Simulation summary

HISS predicts that the oxygen interstitial (O_i) in the vicinity of the monolayer MoS2/a-SiO2 interface (0.2 Å into the monolayer MoS2 from interface 1, bonded to 1 S at charge 0, bonded to 1 S at charge -2) (remark: one site in one model; shallow levels aren't counted) has a lowest-energy charge state throughout the monolayer MoS2 gap of 0.00 e.